Calculated properties

Ga2 Sr1 Zn3 (P6/mmm), neutral Sr-site vacancy, 36-atom cell, from the pure elements; DFT-HSE06 (remark: doubtful: it includes the strain energy of another functional's geometry); formation energy E_f 1.95 eV
Ge5 Si3 (Pm), neutral Si-on-Ge antisite (site 5 of 5), 32-atom cell, Ge-rich; DFT-PBEsol; formation energy E_f -0.09 eV
CaPt3Cu2 (P6/mmm), neutral Ca interstitial, 36-atom cell, from the pure elements; r²SCAN+D3(BJ) (remark: doubtful); formation energy E_f -0.22 eV
Al3 Cr1 Ge2 Hf3 (P31m), neutral Hf-site vacancy, 27-atom cell, from the pure elements; vdW-DF-cx (remark: doubtful: it includes the strain energy of another functional's geometry); formation energy E_f 2.49 eV